GGA-PBEsol run on HfTi3CrN4 in No. 8 finished: energy of formation = -1.57 eV per atom
r²SCAN run on Co2PdNi in No. 187 finished: energy of formation = 0.06 eV per atom
MACE-MPA-0 (machine-learned potential) run on Ge2SbTeSe2 in No. 6 (remark: doubtful: it includes the strain energy of another functional's geometry) finished: energy of formation = -0.09 eV per atom
r²SCAN run on Zr2PtGe2 in No. 127 finished: energy of formation = -0.90 eV per atom
GGA-PBEsol run on CrCo7Rh in No. 44 (remark: doubtful) finished: energy of formation = 0.04 eV per atom
GGA-PBEsol run on NiCuAl2 in No. 225 finished: energy of formation = -0.46 eV per atom
PET-OMat-S (machine-learned potential) run on VTeSe4 in No. 12 (remark: doubtful: it includes the strain energy of another functional's geometry) finished: energy of formation = -0.29 eV per atom
MACE-MPA-0 (machine-learned potential) run on Sc2W2C3 in C2/m finished: energy of formation = -0.46 eV per atom
WC run on HfZr4N5 in I4/mmm finished: energy of formation = -1.95 eV per atom
HSE run on Ba4Mg4AsP3O2 in No. 38 finished: energy of formation = -1.52 eV per atom
HSE run on RbGeF2Cl in P21/m finished: energy of formation = -2.16 eV per atom
GGA-PBEsol run on La2Rh3CuGa4 in No. 115 finished: energy of formation = -0.68 eV per atom
rev-vdW-DF2 run on NaOsOCl4 in No. 12 finished: energy of formation = -1.09 eV per atom
DFT-LDA run on SnPb2CdTe4 in No. 10 finished: energy of formation = -0.31 eV per atom
HSE run on La2Au2Ga in P4/mbm (remark: doubtful: it includes the strain energy of another functional's geometry) finished: energy of formation = -0.76 eV per atom
DFT-LDA run on MgSiSbAs in No. 24 finished: energy of formation = -0.14 eV per atom
GGA-PBEsol run on CoNi2Zn in No. 139 finished: energy of formation = -0.06 eV per atom
MACE-MPA-0 (machine-learned potential) run on K2InTiCl6 in R-3 finished: energy of formation = -1.71 eV per atom
HSE run on K2B4BiPO12 in P-1 finished: energy of formation = -2.05 eV per atom
r²SCAN run on Cu3AuIn8 in No. 89 finished: energy of formation = -0.07 eV per atom
r²SCAN+SOC run on ZrInSeS in R3m finished: energy of formation = -1.22 eV per atom
r²SCAN+rVV10 run on TiRu3Al2 in No. 65 finished: energy of formation = -0.79 eV per atom
SevenNet-0 (machine-learned potential) run on Cs3ScF6 in No. 225 finished: energy of formation = -3.27 eV per atom
r²SCAN+SOC run on Nb4GeSe8 in No. 12, 2D sheet, 1-layer slab (remark: doubtful: it includes the strain energy of another functional's geometry) finished: energy of formation = -0.87 eV per atom
r²SCAN+SOC run on VPd3Cu2 in No. 123 finished: energy of formation = -0.16 eV per atom
r²SCAN run on CaCu3Si2Ge2O12 in No. 12 finished: energy of formation = -1.93 eV per atom
BEEF-vdW run on BiSb2Te4 in No. 166, 2D sheet, 1-layer slab finished: energy of formation = -0.06 eV per atom
r²SCAN+D3(BJ)-ATM run on Ti3Mo5 in No. 12 finished: energy of formation = -0.10 eV per atom
HSE run on Co6Al5Ga3 in No. 6 (remark: doubtful: it includes the strain energy of another functional's geometry) finished: energy of formation = -0.20 eV per atom
MACE-MPA-0+D3(BJ) (machine-learned potential) run on perovskite YGaO3 finished: energy of formation = -2.96 eV per atom
GGA-PBEsol run on TaNb3As2P2 in No. 5 finished: energy of formation = -0.89 eV per atom
GGA-PBEsol run on Pt4Ni5 in I4/mmm finished: energy of formation = -0.06 eV per atom